Computed values

| Crystal | Space group | Method | Density [g/cm³] | Energy above competing phases [meV/atom] | Cohesive energy [eV/atom] |
|---|---|---|---|---|---|
| RaSeS | P4/mmm, no. 123 | r²SCAN+rVV10 | 5.83 | 71 | 4.00 |